DFT results

According to GW (G₀W₀@PBE), rhombohedral WS2 has a calculated bandgap of 1.30 eV. Experimentally, it has an optical gap of 2.07 eV (3R).
At the GW (G₀W₀@PBE) level, rock-salt AgCl (+3% biaxial (110) strain at constant perpendicular cell length) shows a calculated bandgap of 2.10 eV. As measured, unstrained AgCl (Fm-3m) has a band gap of 3.2 eV (indirect).
According to DFT (r2SCAN), YSc2InN4 (#166) (uniaxial strain ε = -1.2% along [0001]) has a calculated bandgap of 1.14 eV.
According to revPBE, Pb6Se5Te (#156) has a calculated bandgap of 0.93 eV.